Simulation summary

r2SCAN+rVV10 gives CF₃COOH/α-quartz SiO₂(0001), geminal silanol density 9.7 nm⁻² (intact molecule, surface coverage 0.70 nm^-2) a Bader net charge on the adsorbed molecule or its fragments of -0.02 e and an adsorbate-induced shift of the vacuum level of 0.09 eV.
transition-state theory on rev-vdW-DF2//r2SCAN+rVV10 gives the etch step *CuCl + *Cl → CuCl2(g) (the Cu is an adatom, and takes Cl from the terrace) on Cu(100) with 1.0 Cl per nm² on its terrace (1.01 nm² cell) (remark: not checked against measurements; a higher saddle may lie on the way; the products lie above the transition state) a base-10 logarithm of the rate constant over the barrier, in s⁻¹, at 25 °C of 10.0, a base-10 logarithm of the rate constant over the barrier, in s⁻¹, at 250 °C of 11.2 and a base-10 logarithm of the rate constant over the barrier, in s⁻¹, at 600 °C of 11.8.
r²SCAN predicts that interstitial Ni in monoclinic HfO2 (P21/c) (charge +2) has an on-site force constant of Ni along the softest direction of 10.4 eV/Å², a middle eigenvalue of the on-site force-constant matrix of Ni of 33.4 eV/Å² and a Ni self-force constant along the stiffest principal axis of 36.9 eV/Å².
ωB97M-V/SMD//B3LYP-D4 predicts that the aqueous cleavage of the Si-O bond of SiF3-OB(OH)3⁻ (a cluster model of borosilicate glass) by F⁻ (explicit solvation by 3 further H2O, 1 mol dm⁻³ etchant, associative mechanism as an alternative to the lowest route found) (remark: this method missed its lab check; continuum solvation is poor at so high a charge) has a Gibbs free energy barrier at 25 °C (largest rise from the reactants or any preceding minimum) of 52.5 kJ mol⁻¹.
ωB97X-D3(BJ) gives gaseous CF3CH2⁺ (singlet, rearranged, cation of: 2,2,2-trifluoroethyl radical) a ZPE correction of 1.134 eV, an ω_min (harmonic) of 130 1/cm and a highest harmonic vibrational frequency of 3050 1/cm.
r2SCAN-D4//ωB97X-D3(BJ) predicts that the formation of the ScCl⁺/Cl⁻ ion pair in electron collisions with free ScCl₂ molecules (remark: not checked against measurements) has a thermodynamic threshold energy at 0 K of 8.00 eV.
r2SCAN-D4/SMD//B3LYP-D4 gives the aqueous cleavage of the Si-Si bond of Si(SiH3)(OH)2-SiH3 (a cluster model of silicon) by water (helped by ethylenediamine) (3 further explicit waters, etchant at 1 mol/L, an alternative to the lowest path found, associative path) (remark: this method missed its lab check) a Gibbs free energy barrier at 25 °C (largest rise from the reactants or any preceding minimum) of 53.6 kJ mol⁻¹.
GGA-PBEsol gives hexagonal TaN (P6̄m2, no. 187) (WC prototype, [101̄0] tensile loading, all other stresses zero) (remark: not checked against measurements) a nominal tensile strain at the stress maximum of 20 %.
PBEsol ΔSCF on r2SCAN geometries predicts that the vacancy-vacancy pair (V(C)–V(C)) in 4H-SiC (4H polytype, charge 0, on the C site with 4 Si at 1.89 Å, atom: C with 4 Si at 1.87 to 1.93 Å, 3.0 Å from the defect) (remark: such values missed their lab check) has a C 1s binding energy shift with respect to the corresponding site in the pristine bulk of 0.20 eV and a C 1s core-level binding energy shift relative to the average over C sites in the perfect crystal of 0.22 eV.
harmonic transition-state theory on optB88-vdW//rev-vdW-DF2 predicts that AlH(CH₃)₂Cl(a) → AlH(CH₃)₂(a) + Cl(a) on NiAl(110)-Al/Ni (remark: the same calculation in rev-vdW-DF2 missed its lab check on barriers) has a log10 k_fwd (s⁻¹) at 200 °C of 8.5, a log10 k_fwd (s⁻¹) at 300 °C of 9.2, a log10 k_fwd (s⁻¹) at 400 °C of 9.8 and a log₁₀(k_−1/s⁻¹), reverse step, per site with θ = 1 for each reacting adsorbate, T = 300 °C of 7.2.
r2SCAN molecular dynamics predicts that the recoil ejection of SiCl3 from the surface of H-passivated Si(100)-2×1 (one H on every dimer atom) after an uptake of 5.1 HCl/nm² (recoil: 4.402 eV to whole SiCl₃, direction: outward normal, surface attachment: 1 Si-Si bond, depth of group's Si below highest atom: 1.07 Å, cell: 1.18 nm², temperature: 0 K, one trajectory) has a peak restoring force F_max on SiCl₃ of 2.15 eV/Å, an upward displacement of the SiCl₃ at maximum restoring force of 1.45 angstrom, a SiCl₃ exit angle relative to the normal as it clears the surface of 19 deg, an in-plane translational energy of SiCl₃ on leaving the surface of 0.02 eV, a kinetic energy of SiCl₃ in its center-of-mass frame as it clears the surface of 0.05 eV and a slab kinetic energy as SiCl₃ clears the surface of 0.94 eV.
PBE0-D3(BJ)//ωB97X-D3(BJ) gives the gas-phase dissociative electron attachment e⁻ + W(tBu)Cl5 → W(tBu)Cl4 + Cl⁻ (remark: not checked against measurements) a thermodynamic threshold energy at 0 K of -1.61 eV.
B2GP-PLYP-D3(BJ)//ωB97X-D3(BJ) predicts that the gas-phase dissociative ionization e⁻ + PEt2 → PEt + C2H5⁺ + 2 e⁻ (remark: not checked against measurements) has a thermodynamic threshold energy at 0 K of 10.80 eV.
GGA-PBEsol predicts that a Ga-for-Ge substitution (Ga(Ge)) in rutile GeO₂ (P4₂/mnm, no. 136) (q = -1) has an interatomic separation r(Ga-O) for the 4 O atoms closest to Ga of 1.95 angstrom, a radial force constant kr between Ga and each of its 4 nearest O neighbours of 5.8 eV/Å², an interatomic distance r between Ga and its 5th–6th closest O atoms of 1.97 angstrom and a Ga–O stretching force constant for the 5th to 6th nearest O atoms of 4.3 eV/Å².
BEEF-vdW on rev-vdW-DF2 geometries predicts that an ordered monolayer of the alcohol C12H26O (R-OH → RO* + H*, R = dodecyl, H* on a surface anion) on adsorbate-free α-Al₂O₃(0001) (2.56 molecules per square nanometre, with 1 in the computational cell) (remark: not checked against measurements) has an energy change per molecule on reaction of the gas with the uncoated surface (negative if energy is released) of -2.32 eV.
LDA predicts that polar orthorhombic (Pca21) HfO₂ with Gd on 3.12% of the cation sites and Nb on 3.12% of the cation sites (stress-free, one Hf₃₀GdNbO₆₄ SQS, monodomain, 1 = long axis, 3 = polarization direction with fluorite as the nonpolar reference) (remark: not checked against measurements) has a piezoelectric stress coefficient e33 of -1.51 C m⁻², a piezoelectric stress coefficient e31 of -1.36 C m⁻², a piezoelectric stress coefficient e32 of -1.40 C m⁻², a piezoelectric stress coefficient e15 of -0.17 C m⁻² and a piezoelectric stress coefficient e24 of 0.74 C m⁻².
TASK predicts that interstitial H near the interface of amorphous SiO2 on amorphous InGaZnO4 (model 2) (3.1 Å into the amorphous InGaZnO4 from interface 1, bonded to 1 O at charge +1, bonded to 1 Zn at charge -1) (remark: one site in one model; one charge is only metastable; the glass itself may hold the carrier; its depth differs with its charge; the same calculation in HSE06 missed its lab check) has an E(+1/-1) − EV, with EV of amorphous InGaZnO₄ of 2.65 eV.
LDA gives polar orthorhombic (Pca21) HfO₂ with Al on 6.25% of the cation sites and Ta on 6.25% of the cation sites (single-domain (001) epitaxial film at -2% in-plane biaxial strain, single Hf₂₈Al₂Ta₂O₆₄ SQS, 1 ∥ long axis, 3 ∥ polarization defined relative to the fluorite phase) (remark: not checked against measurements) a C11 of 470 GPa, a C22 of 418 GPa, a C33 of 428 GPa, a C23 of 160 GPa, a C13 of 147 GPa and a C12 of 207 GPa.
DD-r2SCAN gives a Ru-for-Ga substitution (Ru(Ga)) in zinc blende GaAs (μ_tot(q = +1) = 0 μB, μ_tot(q = 0) = 1 μB) a mass-weighted structural difference ΔQ = (Σ mi ΔR_i²)^½ between charge states +1 and 0 of 2.45 amu^½ Å and a maximum atomic displacement between charge states +1 and 0 of 0.12 angstrom.
r²SCAN gives an O atom (bonded to 2 In, 1 Ga and 1 Zn; 3.24 Å from the defect) at an O vacancy holding two H (charge +2; as one H on metal and a hydroxyl; the missing O was bonded to 3 In; nearest metals In at 1.8 Å, In at 2.5 Å, In at 2.7 Å, Zn at 3.3 Å and In at 3.5 Å) in a-In–Ga–Zn–O with cation ratio In:Ga:Zn = 3:1:1 (remark: such values missed their lab check; a learned potential made the glass; the sign means little, as η is near 1) a NQCC C_Q for ¹⁷O of 2.44 MHz and an electric field gradient asymmetry parameter of 0.97.
rev-vdW-DF2 on r2SCAN+rVV10 geometries gives one Cl2 molecule in Si₂₈B₆P₄O₇₅ model of BPSG with three B and two P for every 14 Si (at one cell's bottleneck, in a ring of 7 Si, 3 B, 1 P and 11 O atoms, centred 1.73 Å from the nearest atom of the undisturbed glass, closest contact Cl to B 2.62 Å) (remark: not checked against measurements; the glass is a bond-switching model; bonds of the glass change) a permeation activation energy EP (maximum along the most favorable pathway through the glass, measured from the free gas) of 1.77 eV and a migration barrier from the lowest-energy site to the highest saddle point on the most favorable path through the glass of 2.17 eV.
GGA-PBEsol gives the (010) 180° DW in polar Pca21-phase ZrO₂ (with the tetragonal pattern reversed and the polar layers shifted by half a cell, at +1% biaxial strain across the polar axis) (remark: not checked against measurements) a polarisation change across the wall, with oxygen remaining in its cation tetrahedron of 101.5 μC/cm2.
r2SCAN+rVV10 predicts that polar orthorhombic Hf₀.₅Zr₀.₅O₂ (space group 29) with cation-site Ga at 12.5% and compensating O vacancies on 3.12% of the O sublattice ((111)-oriented film at +2% biaxial strain, single Hf₁₄Zr₁₄Ga₄O₆₂ special quasirandom structure) (remark: the polar phase is strongly distorted) has a mass density ρ of 7.707 g/cm³ and an effective frequency of the polar phonons of 256 1/cm.
r2SCAN+rVV10 predicts that an SnS-type monolayer of SnS (at -2% strain along the armchair axis with the other axis held, relaxed from a polar start) (remark: not checked against measurements) has a vacuum-aligned VBM at Γ (upper-side vacuum) of -4.863 eV and an E_CBM at Γ w.r.t. the vacuum above the top surface of -3.058 eV.
CCSD(T)//ωB97X-D3(BJ) predicts that the gas-phase dissociative electron attachment e⁻ + Co(SiH3) → Co + SiH3⁻ (remark: not checked against measurements) has a thermodynamic threshold energy at 0 K of 1.20 eV.
r2SCAN-D4//ωB97X-D3(BJ) predicts that gaseous TiHCl3 (name: trichlorohydridotitanium) (remark: not checked against measurements) has an IP_vert of 11.38 eV, an IE_ad (rearranged cation structure) of 9.29 eV, an EA (vertical) of 1.68 eV, an EA_adiab of 2.20 eV and a vertical electron detachment energy of the anion of 2.54 eV.
optB88-vdW//rev-vdW-DF2 gives the surface reaction TaCl₅(ads) + AlCl₃(ads) → AlCl₄(ads) + TaCl₄(ads) on Al-terminated Al₃Ta(110) (remark: this method puts whole depositions too far uphill; the program warned about an electronic state) a ΔrE for separately adsorbed species of -0.75 eV.
HSE06 ΔSCF on r2SCAN geometries gives a Zn atom (neighbours O at 1.93, 1.95, 1.97 and 2.11 Å; nearest metal Ga at 2.87 Å; 2.52 Å from the defect) at interstitial H (charge +1; as a hydroxyl; nearest metals Zn at 2.5 Å, Zn at 2.5 Å, In at 2.6 Å, In at 2.8 Å and In at 3.1 Å) in non-crystalline InGaZnO₄ (remark: not checked against measurements; a learned potential made the glass; includes a lasting rearrangement of the glass; without the cell's charged background, about 0.2 eV higher per unit of positive charge) a Zn 2p XPS binding energy shift vs. the mean over Zn atoms in the defect-free film of 0.04 eV.
PBEsol ΔSCF on HSE06 geometries predicts that an O atom (bonded to 1 H at 0.96 Å, 2 Zn at 1.97 to 2.08 Å and 1 In at 2.22 Å; bonded to the added H; 2.9 Å into the amorphous InGaZn4O7 from the interface) at Al on Zn's site with added H (charge +2; 2.2 Å into the amorphous InGaZn4O7 from the interface) in a stack of amorphous Al₂O₃/amorphous InGaZn₄O₇ heterostructure (remark: atoms' shifts narrowly missed their lab check; one small model of the interface; includes a wider rearrangement of the stack) has an O 1s chemical shift from the average binding energy in the bulk-like region of the amorphous InGaZn₄O₇ in the absence of the defect of 1.85 eV, an initial-state part of ΔEB(O 1s) w.r.t. the mean EB of interior sites in amorphous InGaZn₄O₇ with the defect absent of 0.85 eV and a screening contribution to the O 1s binding-energy shift with respect to the average inside the a-InGaZn₄O₇ without the defect of 1.00 eV.
r2SCAN+rVV10 predicts that MoCl5 adsorbed on a full inhibitor layer of bis(dimethylamino)dimethylsilane (bound by SiMe2(NMe2)2 + H* → SiC4H12N* + C2H7N; 1.4 per nm²), less one molecule per cell, on Cu2O(100) with 5.6 bridging OH per nm² (a model of copper's native oxide) (1.43 nm² cell) (remark: not checked against measurements) has an energy change on adsorption of the intact molecule (negative if bound) of -2.98 eV.
PBEsol ΔSCF on r2SCAN+rVV10 geometries predicts that an N atom (in C8H20N2Si; bonded to 2 C and Si, and to Ru of the surface) of reacted SiH2(NEt2)2 (split into C8H20N2Si (on Ru) and 2 × H (on Ru)) on clean Ru(0001) (θ = 0.63 nm⁻²) (remark: not checked against measurements; other products may be lower) has a core-level N 1s binding-energy shift (relative to N bonded to 2 C and Si in gaseous SiH2(NEt2)2, after adding the adsorbate-free surface's work function) of 0.42 eV.
LDA on r2SCAN+rVV10 geometries gives a short-circuited LaNiO₃(001)/ZrO₂(001)/LaNiO₃(001) capacitor with a polar Pca2_1 film and LaO-terminated electrodes (8 cation planes thick, cubic perovskite LaNiO3 strained to fit the film, abrupt single-domain model, polarization counted from cubic fluorite) (remark: not checked against measurements; the electrode is strained by up to 5.7%; an electrode reconstructed) an out-of-plane electric field in the film (negative when opposite to the polarization) of -1.7 MV/cm.